Calculated properties

formula, space group, system, theory, result
AgK5As2, "R-3m, no. 166", lattice fixed to that of Rb5AgAs2, PBEsol, computed VBM–CBM gap 0.35 eV
AgYO2, "P6_3/mmc, no. 194", -, r2SCAN, computed VBM–CBM gap 2.89 eV
Bi2Sb4O8BrCl, I4/mmm, -, rSCAN, cell volume per atom 16.6 Å^3/atom
W2Mo2S5Te3, P3m1, -1.6% uniaxial strain along [11-20], PBE0-1/3, computed lowest direct band-gap energy E_dir 2.263 eV
ScTiRuIn, P4mm, -, SCAN, computed VBM–CBM gap 0.00 eV
PbB2SnO6, "R-3, no. 148", -, PBEsol, c33 116.2 GPa; c44 40.50 GPa; νH 0.322; polycrystalline longitudinal sound velocity 5.466 km/s; shear sound speed (polycrystalline) 2.804 km/s; Debye temperature from elastic constants 407.2 K
Lu2S2Te, "Immm, no. 71", lattice fixed to that of Y2S2Te, LDA, computed lowest direct band-gap energy E_dir 2.060 eV
ZnNiPt2, "I4/mmm, no. 139", in the ferromagnetic phase, PBEsol, spin polarisation in the vicinity of the Fermi level -38.62 %; arithmetic mean of the Voigt and Reuss shear moduli 80.18 GPa; Young's modulus (Voigt–Reuss–Hill average) 215.0 GPa; c11 310.3 GPa; c12 190.7 GPa; c13 191.8 GPa